DFT results

Compound, Case, Method, Remark, Result
AuGa2/CdZnTe2(001) Schottky junction, -, r2SCAN with HSE06 band edges, this method failed a lab check: a barrier's change between two contacts on one III–V crystal; this method failed a lab check: a barrier's change between two nitrides or other such compounds on Si or Ge, n-type barrier height 0.57 eV; p-type barrier height 0.91 eV
TiN/3C-SiC(100) Schottky junction, -, r2SCAN with HSE06 band edges, this method failed its lab check, n-type barrier height -0.04 eV; p-type barrier height 2.26 eV
Fd-3m YIr2(111) on Pnma BaCO3(100), -, r2SCAN+rVV10 with HSE06 band edges, this method failed a lab check: a barrier's change between two metals on one substrate, n-type barrier height 2.45 eV; p-type barrier height 3.81 eV
Pm-3m YPd3(110) on I-42d AgInS2(110), -, r2SCAN+rVV10 with HSE06 band edges, this method failed a lab check: a barrier's change between two metals on one substrate, n-type barrier height 0.18 eV; p-type barrier height 1.27 eV
Ni(001) on CeO2(111) (fluorite structure), -, r2SCAN+rVV10 with HSE06 band edges, -, n-type barrier height 0.83 eV
C49-TiSi2/O-terminated diamond(100) Schottky junction, -, r2SCAN with HSE06 band edges, this method failed its lab check, n-type barrier height 3.09 eV; p-type barrier height 2.21 eV
"CoSi2/Si(111) Schottky junction, with segregated Ir", -, r2SCAN with HSE06 band edges, this method failed its lab check, n-type barrier height 0.46 eV; p-type barrier height 0.66 eV
Ta2AlC on InGaP2(001), -, r2SCAN with HSE06 band edges, this method failed its lab check, n-type barrier height 0.56 eV; p-type barrier height 1.17 eV
Cr3Si on CdZnTe2(110), -, r2SCAN with HSE06 band edges, this method failed a lab check: a barrier's change between two contacts on one III–V crystal; this method failed a lab check: a barrier's change between two nitrides or other such compounds on Si or Ge, n-type barrier height 0.56 eV; p-type barrier height 0.92 eV
Pd(111) deposited on Al2O3(11−20) (corundum type), -, r2SCAN+rVV10 with HSE06 band edges, -, n-type barrier height 3.75 eV
PdGe/AlAs(110) Schottky junction, -, r2SCAN with HSE06 band edges, this method failed a lab check: a barrier's change between two contacts on one III–V crystal; this method failed a lab check: a barrier's change between two nitrides or other such compounds on Si or Ge, n-type barrier height 0.96 eV; p-type barrier height 1.04 eV
NbCo2Ga/GaN(0001) Schottky junction, -, r2SCAN with HSE06 band edges, this method failed its lab check, n-type barrier height 0.77 eV; p-type barrier height 2.38 eV
V2AlC on H-terminated diamond(001), -, r2SCAN with HSE06 band edges, this method failed its lab check, n-type barrier height 4.87 eV; p-type barrier height 0.43 eV
4H-SiC–amorphous Y0.8B0.2O1.5 interface, -, r2SCAN with hybrid band edges, a learned potential made the glass; this method failed a lab check: barrier for electrons, conduction band offset of the insulator with respect to the semiconductor 0.459 eV
AuCu3/4H-SiC(000-1) Schottky junction, -, r2SCAN with HSE06 band edges, this method failed its lab check, n-type barrier height 1.39 eV; p-type barrier height 1.75 eV
TaAl3/AlGaN2(0001) Schottky junction, -, r2SCAN with HSE06 band edges, this method failed its lab check, n-type barrier height 1.58 eV; p-type barrier height 2.60 eV
TiW(100) (Fd-3m) [bcc (100)] on a BeAl2O4(010) (Pnma) substrate, -, r2SCAN+rVV10 with HSE06 band edges, this method failed a lab check: a barrier's change between two metals on one substrate, n-type barrier height 3.30 eV; p-type barrier height 5.10 eV
VN(100) (Fm-3m) on a CdTe(100) (F-43m) substrate, -, r2SCAN+rVV10 with HSE06 band edges, this method failed a lab check: a barrier's change between two metals on one substrate, n-type barrier height 0.10 eV; p-type barrier height 1.19 eV
Pd(001) on BeAl2O4(101) (olivine structure), -, r2SCAN+rVV10 with HSE06 band edges, -, n-type barrier height 5.23 eV
Sn in place of Si at the interface of NiSi(212) on Si(001), 1.69×10¹⁴ per cm², r²SCAN, an idealized interface; this method failed its lab check, electron Schottky barrier height 0.52 eV; hole Schottky barrier height 0.26 eV
Ni5Ge3(001) (C2) on a WS2(0001) (P6_3/mmc) substrate, -, r2SCAN+rVV10 with HSE06 band edges, this method failed a lab check: a barrier's change between two metals on one substrate, n-type barrier height 0.67 eV; p-type barrier height 0.83 eV
Hf2Ga3/CdS(000-1) Schottky junction, -, r2SCAN with HSE06 band edges, this method failed its lab check, n-type barrier height 0.83 eV; p-type barrier height 1.33 eV
I-4 Zr3Te(100) on P-4m2 Ga2AsP(100) [zincblende (110)], -, r2SCAN+rVV10 with HSE06 band edges, this method failed a lab check: a barrier's change between two metals on one substrate, n-type barrier height 0.86 eV; p-type barrier height 0.90 eV
PtBi/6H-SiC(0001) Schottky junction, -, r2SCAN with HSE06 band edges, this method failed its lab check, n-type barrier height 1.38 eV; p-type barrier height 1.53 eV